{"formula": "Sc2ZnAl3", "sg": "Fmmm, #69", "xc": "DFT-r2SCAN", "reflectivity for light of wavelength 450 nm [%]": 43, "reflectivity for light of wavelength 550 nm [%]": 49, "reflectivity for light of wavelength 633 nm [%]": 53, "reflectivity for light of wavelength 650 nm [%]": 53}
{"formula": "AcAgMo2O8", "sg": "P-3m1, #164", "xc": "DFT-r2SCAN", "⟨V_Bader⟩(Ag) [Å^3]": 19.1, "⟨V_Bader⟩(Ac) [Å^3]": 23.7, "⟨V_Bader⟩(Mo) [Å^3]": 11.2, "⟨V_Bader⟩(O) [Å^3]": 18.1}
{"formula": "ordered CoGe0.5Si0.5", "sg": "P21, #4", "xc": "DFT-r2SCAN", "DOS at the Fermi level [per eV per atom]": 0.19}
{"formula": "Zr6RuZn", "sg": "I4/mmm, #139", "xc": "DFT-r2SCAN", "formation energy [eV per atom]": -0.22}
{"formula": "Na2Sn(C2O4)2", "sg": "C2/c, #15", "xc": "r2SCAN shifted to the HSE06 gap", "refractive index at 589 nm at 47° to the c axis": 1.67, "real part of the refractive index for E ∥ b at 589 nm": 1.77, "refractive index for 589 nm light polarised at an angle of 29° to the a-axis": 1.80}
{"formula": "LaCo4Cu", "sg": "P-6m2, #187", "xc": "DFT-r2SCAN", "volume [Å^3/atom]": 14.6}
{"formula": "K3NaPb2O6", "sg": "C2/m, #12", "xc": "DFT-r2SCAN", "effective hole mass parallel to a [m_e]": 5.7, "hole effective mass along b [m_e]": 7.7, "out-of-plane hole effective mass (⊥ ab) [m_e]": 9.6}
{"formula": "ZrRhCu", "sg": "Cmcm, #63", "xc": "DFT-r2SCAN", "Zr 4d contribution to N(E_F) in states per eV per Zr atom": 1.04, "Rh 4d contribution to N(E_F) in states per eV per Rh atom": 0.26, "Cu 3d contribution to N(E_F) in states per eV per Cu atom": 0.16}